Calculated properties

formula & symmetry & method & remark & result \\
\hline
Ta11W & Cmmm & r2SCAN meta-GGA & - & lightness in the CIE L*a*b* color space 70; CIELAB a* (+ red, − green) 6; CIELAB yellow-blue coordinate b* -3; CIELAB chroma C* 7 \\
intermetallic Ta2Nb5W & I4/mmm, No. 139 & r2SCAN meta-GGA & - & interband ε2 at 0.5 eV 57; interband ε2 at 0.75 eV 17; interband ε2 at 1 eV 9.8; interband ε2 at 1.25 eV 9.8; interband ε2 at 1.5 eV 12; interband ε2 at 2 eV 17 \\
Sc4PN2 & Cmcm, No. 63 & r2SCAN meta-GGA & - & nearest-neighbour bond length d(Sc–N) 2.16 angstrom; nearest-neighbour bond length d(Sc–P) 2.57 angstrom \\
lithium copper phosphide (Li5Cu4P6) & Immm, No. 71 & r2SCAN meta-GGA & - & resistivity × MFP, worst axis 24.2 ×10⁻¹⁶ Ω m² \\
cadmium vanadium oxide (Cd2V2O7) & P-1, No. 2 & r2SCAN meta-GGA & - & m*_DOS (electrons) 12 mₑ; effective density of states in the conduction band at room temperature 1e+21 cm^-3; energy separation to the next conduction band 0.01 eV; mh* 6.0 mₑ; valence band DOS mass 9.5 mₑ; valence band effective density of states Nv at room temperature 7.4e+20 cm^-3 \\
Cd5(BO3)3Cl & Cm, No. 8 & r2SCAN meta-GGA & - & electron occupation of the 3p subshell per chlorine atom 5.6; barycentre of the filled part of the Cl 3p band referenced to the valence band edge Ev -3.08 eV \\
Sr2Cu2ZnO2Se2 & I4/mmm, No. 139 & r2SCAN meta-GGA & - & conduction-band effective mass parallel to the ab plane 0.20 mₑ; effective electron mass in the c direction 0.17 mₑ \\
Ti3Pt4As4 & I-42m & r2SCAN meta-GGA & - & mean Bader charge on titanium atoms 1.59 e; mean Bader charge on platinum atoms -1.01 e; mean Bader charge on arsenic atoms -0.18 e \\
AgCo(SeO4)2 & C2/m, No. 12 & r²SCAN+U & elastically unstable & density 4.72 g cm⁻³ \\
intermetallic FeRh6Al5 & Cmmm, No. 65 & r2SCAN meta-GGA & - & total magnetic moment per atom 0.0 μB per atom \\
CaMnTeO6 & P312, No. 149 & r²SCAN+U & - & electron occupation of the 2p subshell per oxygen atom 5.0; barycentre of the filled part of the O 2p band referenced to the valence band edge Ev -2.17 eV \\
magnesium beryllium chloride (Mg2BeCl6) & C2/c, No. 15 & r²SCAN+rVV10 & - & E(VB) − E(VB−1) 0.00 eV \\